Simulation summary

crystal & space group & theory & result \\
\hline
silver zinc zirconium fluoride (Ag$_2$ZnZr$_2$F$_{14}$) & #12 & DFT-r2SCAN & mean Bader charge on silver atoms 1.33 e; mean Bader charge on zinc atoms 1.57 e; mean Bader charge on zirconium atoms 2.91 e; mean Bader charge on fluorine atoms -0.72 e \\
barium gold aluminum germanide (Ba$_2$Au$_4$AlGe$_3$) & #115 & DFT-r2SCAN & mean Bader charge on barium atoms 1.30 e; mean Bader charge on gold atoms -1.07 e; mean Bader charge on aluminum atoms 1.46 e; mean Bader charge on germanium atoms 0.07 e \\
niobium oxide (Nb$_2$O$_5$) & #1 & DFT-r2SCAN & mean Bader charge on niobium atoms 2.88 e; mean Bader charge on oxygen atoms -1.15 e \\
YMgNi2In4 & Amm2 & DFT-r2SCAN & mean Bader charge on yttrium atoms 1.61 e; mean Bader charge on magnesium atoms 1.53 e; mean Bader charge on nickel atoms -0.96 e; mean Bader charge on indium atoms -0.30 e \\
SrPdBi intermetallic & #194 & r2SCAN+rVV10 & mean Bader charge on strontium atoms 1.43 e; mean Bader charge on palladium atoms -0.80 e; mean Bader charge on bismuth atoms -0.63 e \\
Hf$_3$Co$_2$Rh intermetallic & #123 & DFT-r2SCAN & mean Bader charge on hafnium atoms 1.44 e; mean Bader charge on cobalt atoms -1.33 e; mean Bader charge on rhodium atoms -1.66 e \\
copper phosphide (CuP$_4$) & #14 & DFT-r2SCAN & mean Bader charge on copper atoms 0.42 e; mean Bader charge on phosphorus atoms -0.10 e \\
C$_{19}$H$_{14}$N$_4$OS & #2 & r2SCAN+rVV10 & mean Bader charge on carbon atoms 0.21 e; mean Bader charge on hydrogen atoms 0.08 e; mean Bader charge on oxygen atoms -1.18 e; mean Bader charge on nitrogen atoms -1.02 e; mean Bader charge on sulfur atoms 0.19 e \\
YScPdZn intermetallic & #99 & DFT-r2SCAN & mean Bader charge on yttrium atoms 1.55 e; mean Bader charge on scandium atoms 1.52 e; mean Bader charge on palladium atoms -1.76 e; mean Bader charge on zinc atoms -1.31 e \\
Hf$_2$ON$_2$ & #11 & DFT-r2SCAN & mean Bader charge on hafnium atoms 2.48 e; mean Bader charge on oxygen atoms -1.31 e; mean Bader charge on nitrogen atoms -1.83 e \\
Mg$_6$Zn$_2$Al intermetallic & #71 & DFT-r2SCAN & mean Bader charge on magnesium atoms 1.35 e; mean Bader charge on zinc atoms -2.55 e; mean Bader charge on aluminum atoms -3.01 e \\
Ti$_8$MoGa$_2$ intermetallic & #71 & DFT-r2SCAN & mean Bader charge on titanium atoms 0.76 e; mean Bader charge on molybdenum atoms -2.39 e; mean Bader charge on gallium atoms -1.83 e \\
In$_2$CuS$_3$Cl & #166 & DFT-r2SCAN & mean Bader charge on copper atoms 0.56 e; mean Bader charge on indium atoms 1.46 e; mean Bader charge on sulfur atoms -0.93 e; mean Bader charge on chlorine atoms -0.67 e \\
Mg3Au13 & P4mm & DFT-r2SCAN & mean Bader charge on magnesium atoms 1.65 e; mean Bader charge on gold atoms -0.38 e \\
NbCs$_2$I$_4$Cl$_2$ & #139 & r2SCAN+rVV10 & mean Bader charge on cesium atoms 0.83 e; mean Bader charge on niobium atoms 1.88 e; mean Bader charge on iodine atoms -0.57 e; mean Bader charge on chlorine atoms -0.62 e \\
PdPt$_5$Ga$_2$ intermetallic & #55 & DFT-r2SCAN & mean Bader charge on palladium atoms -0.08 e; mean Bader charge on platinum atoms -0.37 e; mean Bader charge on gallium atoms 0.95 e \\